[RPBE] single adatom of Zn at a step of type A (square microfacet) on Rh(111): energy change on moving from the terrace to the foot of the step = -0.718 eV